HfO$_{2}$(-111) (monoclinic, clean surface), F atom (bonded to N; one of 3 alike) of intact adsorbed NF3, coverage 0.76 per nm² | r2SCAN on r2SCAN+rVV10 geometries (remark: at best metastable, as a reacted form is lower) | atoms-in-molecules (AIM) charge on F in the ground state: -0.28 e
one fluorine atom introduced into the amorphous Ta$_{50}$C$_{25}$N$_{25}$ structure, in one cell, at the highest saddle of the easiest endless path, with nearby atoms Ta 2.10, Ta 2.16, N 2.23, N 2.25, Ta 2.40, Ta 2.57 Å away | r2SCAN (remark: a learned potential made the glass) | F Bader charge: -0.81 e | partial atomic volume Ω_F (rough estimate): 12.9 Å3 | largest single-atom displacement in the host matrix (species: N): 0.53 Å
bare β-Si$_{3}$N$_{4}$ (0001) surface, F atom (bonded to Si; the lower in binding energy of 2 such) of intact adsorbed SiF4, coverage 0.67 per nm² | r2SCAN on r2SCAN+rVV10 geometries (remark: the surface is metastable, as it has a lower form; partly dissociated, with a bond stretched by over 18%; at best metastable, as a reacted form is lower) | atoms-in-molecules (AIM) charge on F in the ground state: -0.81 e | Bader atomic charge q(F) in the core-hole final state, hole charge counted: 0.01 e | Bader electrons gained by the adsorbate upon core-hole creation (overestimates the charge transfer): 0.22
bare Co(0001), F atom (bonded to Hf; one of 2 alike) of intact adsorbed HfF4, coverage 1.19 per nm² | r2SCAN on r2SCAN+rVV10 geometries | atoms-in-molecules (AIM) charge on F in the ground state: -0.67 e | Bader atomic charge q(F) in the core-hole final state, hole charge counted: 0.03 e | Bader electrons gained by the adsorbate upon core-hole creation (overestimates the charge transfer): 0.55